Calculated properties

1. AgBGe4N4 (P-43m): PET-OMAD-S (machine-learned potential) lowest zone-centre optic mode frequency (negative when imaginary) 51.38 cm^-1
2. MgMnRu4Ga2 (No. 123): PET-OMat-S (machine-learned potential) lowest zone-centre optic mode frequency (negative when imaginary) 70.35 cm^-1
3. Ca3Ga4Si2 (No. 12): PET-MAD-S 1.6 (machine-learned potential) lowest zone-centre optic mode frequency (negative when imaginary) 58.33 cm^-1
4. Cd4Cu3 (No. 139): PBEsol lowest zone-centre optic mode frequency (negative when imaginary) 44.32 cm^-1
5. AuNiS2 (No. 13): r²SCAN lowest zone-centre optic mode frequency (negative when imaginary) 45.27 cm^-1
6. Zr4TiNbN6 (No. 38): PET-OMat-S (machine-learned potential) lowest zone-centre optic mode frequency (negative when imaginary) 120.5 cm^-1
7. W2TiS5Te (No. 8): PET-MAD-S 1.6+D3(BJ) (machine-learned potential) lowest zone-centre optic mode frequency (negative when imaginary) 88.18 cm^-1
8. ZnBAsO5 (No. 152): MACE-MPA-0 (machine-learned potential) lowest zone-centre optic mode frequency (negative when imaginary) -80.09 cm^-1
9. CrCu3Al2 (No. 65): SevenNet-0 (machine-learned potential) lowest zone-centre optic mode frequency (negative when imaginary) 113.1 cm^-1
10. BaAlGeH (No. 156), uniaxial [0001] strain of +1.5%, laterally clamped: PBEsol lowest zone-centre optic mode frequency (negative when imaginary) 106.3 cm^-1
11. CsLaSn2O6 (No. 123): PBEsol lowest zone-centre optic mode frequency (negative when imaginary) -33.00 cm^-1
12. YZnIn (No. 194): PET-MAD-S 1.6 (machine-learned potential) lowest zone-centre optic mode frequency (negative when imaginary) -84.03 cm^-1